At the PBE0-D3(BJ)//ωB97X-D3(BJ) level, the gas-phase dissociative electron attachment e⁻ + Si(NMe2)2(OMe) → Si(NMe2)(OMe) + NMe2⁻ (remark: not checked against measurements) shows a thermochemical threshold energy at 0 K of 1.51 eV.
According to r²SCAN+rVV10, the etch step (*O)SiF3 + HCOOH(g) → *OH + SiF3(OCHO)(g) (HCOOH breaking the last Si-O back bond; once the site has reacted with 2 HF) on a-SiO2 surface with OH coverage of 4.1 nm⁻² (at the Si that starts bonded to F at 1.56, F at 1.57, F at 1.57 and O at 1.60 Å, whose 1.60 Å bond breaks, 1.45 nm² cell) (remark: one patch of a glass that a learned potential made; one site of one small amorphous model; the saddle covers only a later part of the step; the surface is metastable, as it has a lower form; charges from the smooth valence density) has a Bader charge of the reacting Si atom at the transition state of 3.27 e and a Bader charge of the reacting H atom at the transition state of 0.70 e.
According to RPBE on rescaled r²SCAN geometries, a free-standing 1.86 nm thick (111) film of NiSi2 [Fm-3m] (18 atomic layers, both faces Si-terminated and cut 0.78 Å above the next Ni layer, 300 K, current along [10-1]) (remark: not checked against measurements) has a ballistic conductance per width (Fermi level shifted by -0.2 eV) of 10.8 G₀/nm, a ballistic conductance per width (Fermi level shifted by -0.1 eV) of 11.9 G₀/nm, a ballistic conductance per width (Fermi level shifted by +0.1 eV) of 13.3 G₀/nm and a ballistic conductance per width (Fermi level shifted by +0.2 eV) of 13.4 G₀/nm.
According to a mean-field microkinetic model on rev-vdW-DF2 (worse than guessing on published processes), thermal ALD of RhSi on Si-terminated MnP-type RhSi(011) (axes b < a < c) from Rh(C2H4)2Cp, then SiH4, then H2 (doses: 10 Pa for 2 s then 100 Pa for 10 s then 100 Pa for 10 s, with 5 s purges) (remark: this model missed its lab check; the model has no sink for the precursor's carbon, so any that stays limits growth; no growth of RhSi, with solid SiC favoured; that may be false, as this functional puts deposition too far uphill) has a net Rh growth per cycle (100 °C) of 0.00 atoms/nm², a net Si growth per cycle (100 °C) of 0.00 atoms/nm², a net Rh growth per cycle (200 °C) of 0.00 atoms/nm² and a net Si growth per cycle (200 °C) of 0.00 atoms/nm².